Computed values

| compound | symmetry | functional | hydrogenic acceptor ionization energy E_A [meV] | a_B* of a hydrogen-like acceptor [Å] | static relative permittivity ε_r screening a point charge |
|---|---|---|---|---|---|
| Sr3SnSe4 | I-43m | r²SCAN+rVV10 | 29.42 | 9.6 | 27.0 |